Computed values

Calculations on Au2PdSn in P-6m2 with GGA-PBEsol yield a formation energy of 0.00 eV per atom.

Calculations on cubic Ru3Si in No. 225 with SevenNet-l3i5 (machine-learned potential) yield a formation energy of -0.11 eV per atom.

Calculations on hexagonal Nb2MoCN2 in No. 187 with GGA-PBE (remark: doubtful: it includes the strain energy of another functional's geometry) yield a formation energy of -0.64 eV per atom.

Calculations on rhombohedral BiScO3 in No. 161 with MACE-MPA-0 (machine-learned potential) yield a formation energy of -2.53 eV per atom.

With MACE-MPA-0 (machine-learned potential), we obtain for MgCdZn8Se10 in P3m1 a formation energy of -0.76 eV per atom.

Calculations on tetragonal Ni2CoSi6 in No. 139 with GGA-PBEsol yield a formation energy of -0.53 eV per atom.

With GGA-PBEsol, we obtain for orthorhombic NiPt2Fe in No. 65 a formation energy of -0.16 eV per atom.

With TPSS, we obtain for tetragonal NaSH in No. 129 (remark: doubtful: it includes the strain energy of another functional's geometry) a formation energy of -0.68 eV per atom. Measurements on NaSH (R-3m) find a formation enthalpy of -237.23 kJ/mol (298 K).